Computed values

* intermetallic YScRh [P-62m, #189]: DFT (r2SCAN) minimum Sc–Rh interatomic distance 2.65 Å, minimum Y–Rh interatomic distance 2.89 Å
* LiAs (lithium arsenide) [P2₁/c, #14]: DFT (r2SCAN) number of 4s electrons per arsenic atom in filled states 1.7, centroid of the occupied As 4s PDOS (E_VBM = 0) -10.84 eV, number of 4p electrons per arsenic atom in filled states 3.9, centroid of the occupied As 4p PDOS (E_VBM = 0) -3.00 eV
* NaBiMoO4(SO4) [I-4]: r2SCAN shifted to the HSE06 gap refractive index at 589 nm (E ⊥ c) 2.10, refractive index for 589 nm light polarised parallel to the c-axis 2.11
* α-cristobalite SiO₂: DFT (r2SCAN) energy spacing of the two uppermost valence bands 0.24 eV
* intermetallic Au₂Zn₃ [Cmcm, #63]: DFT (r2SCAN) (remark: metallic, and in good metals electrons carry most of the heat) ratio of bulk modulus to shear modulus 3.65, longitudinal sound velocity 3.66 km/s, transverse elastic wave velocity vt 1.64 km/s, vm 1.85 km/s, Debye temperature (ΘD) 222 K, minimum phonon thermal conductivity 0.63 W m-1 K-1
* C₆H₁₂N₂O₇P₂ [P-1, #2]: r2SCAN+rVV10 elastic stiffness constant C45 0.9 GPa, elastic stiffness constant C46 0.1 GPa, elastic stiffness constant C56 0.8 GPa
* Na₃DyY₂S₆ (sodium dysprosium yttrium sulfide) [C2/m, #12]: DFT (r2SCAN) electron effective mass m* 0.56 mₑ
* Nb2Au3 [I4/mmm]: DFT (r2SCAN) number of 4d electrons per niobium atom in filled states 4.3, barycentre of the filled part of the Nb 4d band referenced to the Fermi energy -2.30 eV, number of 5d electrons per gold atom in filled states 9.6, barycentre of the filled part of the Au 5d band referenced to the Fermi energy -5.08 eV
* CaLa3Cu2 [Pmc21]: DFT (r2SCAN) wavelength of the reflectance dip 410 nm, dip reflectivity R_dip 41 %
* RbPbAs (rubidium lead arsenide) [P3m1, #156]: r2SCAN+rVV10 minimum Pb–As interatomic distance 2.82 Å, minimum Rb–As interatomic distance 3.35 Å
* Tl₂C₂O₄ [P2₁/c, #14]: r2SCAN shifted to the HSE06 gap principal refractive index at 589 nm (axis inclined 26° to c) 1.90, index of refraction along b at a wavelength of 589 nm 2.02, refractive index at 589 nm for light polarized at 17° to a 2.17
* C24H10F10Hg [P-1]: r2SCAN+rVV10 hole effective mass at 11° from the b axis 23 mₑ